Ge<sub>2</sub>O<sub>3</sub>, neutral V<sub>Ge</sub> (3-fold site) in a sheet, 30-atom cell by r2SCAN => IP 6.5 eV
(001)-oriented BaAu<sub>2</sub>SiSe<sub>4</sub> surface (space group No. 23), 8.2 Å film by PBEsol => IP 5.2 eV
Sn<sub>2</sub>PtS<sub>4</sub>Se<sub>2</sub>, neutral V<sub>Se</sub> (next to 1 Pt and 2 Sn) in a sheet, 27-atom cell by HSE06 (remark: doubtful) => IP 6.4 eV
MoSSe (space group Pmma), sheet, 1 layer by HLE17 => IP 7.0 eV
(100)-oriented ordered Rb<sub>0.5</sub>Li<sub>0.5</sub>Br surface (space group No. 71), 10.7 Å film by optB88-vdW => IP 6.1 eV
RbScS<sub>2</sub>, (11-20) film, about 10 Å thick by HSE06 => IP 4.8 eV
(010)-oriented Sc<sub>2</sub>V<sub>2</sub>O<sub>7</sub> surface (space group No. 12), 8.9 Å film by r2SCAN+D3(BJ) => IP 3.6 eV
argutite (germanium oxide), (100) surface plane, 8.9 Å film by r2SCAN => IP 8.9 eV
(11-20)-oriented BiGaTeO<sub>6</sub> surface (space group No. 149), 7.8 Å film by r2SCAN => IP 7.3 eV
(010)-oriented SrGaTaO<sub>5</sub> surface (space group No. 15), 9.2 Å film by N12-SX => IP 6.5 eV
(100)-oriented ordered Mg<sub>0.5</sub>Zn<sub>0.5</sub>Se surface (space group No. 33), 10.6 Å film by GAM => IP 5.9 eV
(11-20)-oriented CoRhF<sub>6</sub> surface (space group No. 148), 9.9 Å film by HSE06 => IP 9.0 eV